gaseous CF3C≡CF, name: tetrafluoropropyne / ωB97X-D3(BJ) / least positive Hirshfeld partial charge among the fluorine atoms -0.07 e / most positive stockholder (Hirshfeld) charge of any F atom 0.03 e / least positive Hirshfeld partial charge among the carbon atoms -0.13 e / most positive stockholder (Hirshfeld) charge of any C atom 0.23 e